Calculated properties

r2SCAN run on hexagonal K6PbSe4 in P63mc, (21-30) surface plane finished: surface energy per unit area = 0.25 J/m2
r2SCAN run on ZnAlON in Pmc21 finished: computed lowest direct bandgap = 2.89 eV
a learned potential, quasi-harmonic to first order, on a structure that the potential relaxed and DFT didn't run on orthorhombic zirconium digermanide in Cmcm finished: α_c (300 K, MLIP) = 11.3 ppm/K
r2SCAN run on orthorhombic In2MgY3 in Cmmm finished: ρ_calc = 5.40 g/cm3, ΔE vs. competing phases = 26 meV atom⁻¹, atomization energy per atom = 3.64 eV atom⁻¹, electronic density of states at the Fermi level N(E_F) = 0.60 per eV per atom
r²SCAN's bands fitted to HSE06's (with spin-orbit coupling) run on orthorhombic CdCu2Se2SiTe2 in Fmm2 finished: E_g used (HSE06+SOC) = 1.08 eV
r2SCAN run on orthorhombic TiW2 in Fmmm finished: cell volume per atom = 16.0 Å³/atom
r2SCAN run on orthorhombic ordered Hf0.5Zr0.5CuGa in Pmc21 finished: ρ_calc = 9.21 g/cm3, ΔE vs. competing phases = 18 meV atom⁻¹, atomization energy per atom = 4.73 eV atom⁻¹, electronic density of states at the Fermi level N(E_F) = 0.60 per eV per atom
r2SCAN run on tetragonal Rh5Y4Zr in P4/mmm, (105) surface plane finished: work function φ = 3.67 eV
Boltzmann equation in r²SCAN+rVV10, with S's mass set to 79 run on CdGa4Sb4S in R3m, temperature: 300, mass of: S, mass: 79.0 finished: share of κ_lat due to interband phonon tunnelling at 300 K (r2SCAN, Boltzmann equation, mass substitution on one element) = 1.05 %, four-phonon contribution to the total scattering rate of heat-carrying phonons at 300 K with one element's mass modified (BTE, r2SCAN) = 16.6 %, phonon MFP at 50% κ_L accumulation at 300 K from the r2SCAN BTE with the atomic mass of one element modified = 96.8 nm, a-axis lattice thermal conductivity κ_lat at 300 K with mass substitution on one element (r2SCAN, phonon BTE) = 11.74 W/m-K, b-axis lattice thermal conductivity at 300 K (BTE, r2SCAN) with the atomic mass of one element changed = 11.74 W/m-K, phonon thermal conductivity in the c direction at 300 K from the BTE with r2SCAN force constants and one element assigned a different mass = 7.49 W/m-K
r2SCAN run on monoclinic Hf5O2 in C2/c finished: net magnetic moment μ = 0.00 Bohr magnetons per atom
r²SCAN+rVV10 run on cubic Bi5Se8 in F-43m finished: ρ_calc = 6.49 g/cm3, ΔE vs. competing phases = 115 meV atom⁻¹, atomization energy per atom = 2.95 eV atom⁻¹, electronic density of states at the Fermi level N(E_F) = 0.60 per eV per atom
r2SCAN run on monoclinic B2CoFe in P21/m finished: bulk modulus B = 271 GPa
optB86b-vdW run on trigonal HfNbTe4 in P-3m1 finished: ρ_calc = 7.77 g/cm3, ΔE vs. competing phases = 41 meV atom⁻¹, electronic density of states at the Fermi level N(E_F) = 0.64 per eV per atom
Meep, on r²SCAN+D4 run on trigonal S2Sb3Te in P-3m1 finished: wire-grid polarizer extinction ratio at 193 nm = 7.9 dB, WGP transmission T (λ = 193 nm) = 22 %
r2SCAN run on Cu2CdGeTe2S2 in Pmn21, (110) surface finished: surface energy per unit area = 0.23 J/m2
r2SCAN run on monoclinic Cr2Po4Ti in C2/m finished: shear modulus G = 27 GPa, Young's modulus E = 68 GPa
r²SCAN+rVV10 run on orthorhombic GeHf in Pnma finished: photon-energy span of the hyperbolic band = 0.00 eV, chroma in the L*a*b* color space = 4, L* value = 76, color coordinate a* = 1, b* component in CIE L*a*b* color space = 4, smallest principal value of ħω_p = 2.56 eV
HSE06 run on pyrochlore lanthanum hafnium oxide finished: computed lowest direct bandgap = 5.95 eV, ρ_calc = 7.96 g/cm3, ΔE vs. competing phases = -66 meV atom⁻¹ [measured: density 7.84 g/cm³ (pyrochlore)]
isotropic Eliashberg theory in r²SCAN run on TiIn3 in I4/mmm finished: r2SCAN-based isotropic Migdal–Eliashberg critical temperature corrected for spin-orbit interaction where applicable = 0.0 K
PBE0 run on monoclinic O4PbZr in P2/c (remark: without LO-TO splitting) finished: ω_max(Γ) = 717 1/cm
Boltzmann equation in r²SCAN+U run on perovskite O3TiY in Pnma (remark: without scattering by spins) finished: κ_L,max/κ_L,min at 300 K from the r²SCAN+U phonon BTE = 1.09, smallest principal value of the lattice thermal conductivity tensor at 300 K from the Boltzmann transport equation with r²SCAN+U = 5.81 W/m-K, average lattice thermal conductivity at 300 K from the Boltzmann transport equation with r2SCAN+U = 6.03 W/m-K, r2SCAN+U direction-averaged lattice thermal conductivity κ_L for 50 nm grains at 300 K = 3.7 W/m-K
TASK run on tetragonal ordered BeGe0.5Si0.5P2 in I-4 finished: computed smallest vertical gap minus fundamental gap at the TASK level = 0.65 eV
phonons at Γ and the response to a field (r²SCAN+rVV10) run on cubic magnesium orthogermanate in Fd-3m finished: DC dielectric constant specified in the AMSET settings = 7.9, effective polar optical phonon energy = 83 meV
HSE06+D3 run on hexagonal As2Ge3O9 in P63/m finished: computed lowest direct bandgap = 5.34 eV, ρ_calc = 4.15 g/cm3, ΔE vs. competing phases = 74 meV atom⁻¹